compound & space group & functional & remark & mixing energy relative to Sr$_2$AgPdAu$_8$ and Sr$_2$AgPdNi$_8$ in the P$\bar{6}$m2 structure [meV atom⁻¹] \\
\hline
Sr2AgPdNi4Au4 & C2 & BEEF-vdW & doubtful: it includes the strain energy of another functional's geometry & 6.132 \\